CCSD(T)//ωB97X-D3(BJ) predicts that the gas-phase dissociation Hdmpd → (CH3)2CCHC(CH2)2 + H (parent molecule: 2,4-dimethyl-1,3-pentadiene) (remark: not checked against measurements) has a bond dissociation energy at 0 K of 3.78 eV.
harmonic transition-state theory on RPBE//rev-vdW-DF2 gives the reaction MoH2(Cp)* → MoH2* + (Cp)* on Si-terminated Mo3Si(110) a log10 of the forward rate constant in s⁻¹ (200 °C) of -12.6, a log10 of the forward rate constant in s⁻¹ (300 °C) of -8.1, a log10 of the forward rate constant in s⁻¹ (400 °C) of -5.0 and a log10 of the backward rate constant in s⁻¹ (300 °C, per site at unit coverages) of 6.6.
LAK on r2SCAN geometries gives an O atom (bonded to 3 In and 1 Ga; 3.99 Å from the defect) at interstitial H (charge -1; as a hydroxyl; nearest metals In at 2.4 Å, In at 2.5 Å, In at 2.8 Å, In at 2.9 Å and In at 2.9 Å) in amorphous phase of In-Ga-Zn-O with 4:1:1 cation stoichiometry (remark: such values missed their lab check; a learned potential made the glass; it may ionize in a larger cell; metals trap two of the electrons, and in HSE06 such forms are almost never as stable as charge +1; includes a lasting rearrangement of the glass) a quadrupole coupling C_Q of ¹⁷O of 2.07 MHz.
HSE06 gives Mg2Ir5GaB2 (space group P4/mbm) (r2SCAN structure) a ballistic conductance per area (across the (001) plane) of 0.503 ×10¹⁵ S/m², a ballistic conductance per area (across the (100) plane) of 0.346 ×10¹⁵ S/m², a ballistic conductance per area (across the (110) plane) of 0.324 ×10¹⁵ S/m², a ballistic conductance per area (across the (101) plane) of 0.494 ×10¹⁵ S/m² and a ballistic conductance per area (across the (111) plane) of 0.487 ×10¹⁵ S/m².
harmonic transition-state theory on rev-vdW-DF2 predicts that the reaction Ti(N(CH3)2)2Cl2* → Ti(N(CH3)2)Cl2* + N(CH3)2* on N/Ti-terminated TiN(100) (remark: this method missed its lab check on barriers) has a log10 of the forward rate constant in s⁻¹ (200 °C) of -3.3, a log10 of the forward rate constant in s⁻¹ (300 °C) of -0.3, a log10 of the forward rate constant in s⁻¹ (400 °C) of 1.8, a log10 of the backward rate constant in s⁻¹ (300 °C, per site at unit coverages) of 6.3 and a log10 of the reaction probability per collision from the gas (300 °C) of 0.0.
transition-state theory on rev-vdW-DF2//r2SCAN+rVV10 gives the etch step CH2F2(g) → CH2F (on 1 Hf and 1 O) + F (on 1 Hf) (CH2F2 breaking its C-F bond) on HfO2(-111) (monoclinic phase, bare surface) (surface area of 1.31 nm² per cell) (remark: not checked against measurements) a log10 of the rate of crossing the barrier in s⁻¹ (from the gas at 1 Torr, per free site, 25 °C) of -8.2, a log10 of the rate of crossing the barrier in s⁻¹ (from the gas at 1 Torr, per free site, 250 °C) of -4.1, a log10 of the rate of crossing the barrier in s⁻¹ (from the gas at 1 Torr, per free site, 600 °C) of -1.7, a log10 of the rate constant of crossing the barrier in s⁻¹ (from the adsorbed state, 25 °C) of -6.3, a log10 of the rate constant of crossing the barrier in s⁻¹ (from the adsorbed state, 250 °C) of 1.9 and a log10 of the rate constant of crossing the barrier in s⁻¹ (from the adsorbed state, 600 °C) of 6.4.
HSE06 gives C_Mo in 2H-molybdenum ditelluride (space group P6_3/mmc) (remark: this charge state isn't settled) a distance from the C atom to its nearest neighbour, Mo (charge -1) of 1.97 Å, a displacement of the C atom from the lattice site (charge -1) of 2.68 Å, a distance from the C atom to its nearest neighbour, Te (charge -2) of 2.16 Å and a displacement of the C atom from the lattice site (charge -2) of 0.87 Å.
HSE06 predicts that W_Si in diamond cubic silicon (space group Fd-3m) (ground-state configuration in each charge state) has a lowest principal value of the elastic dipole (positive if it expands the crystal) (charge -1, Fermi level at the valence band top) of 2.2 eV, a middle principal value of the elastic dipole (positive if it expands the crystal) (charge -1, Fermi level at the valence band top) of 2.2 eV and a highest principal value of the elastic dipole (positive if it expands the crystal) (charge -1, Fermi level at the valence band top) of 4.5 eV.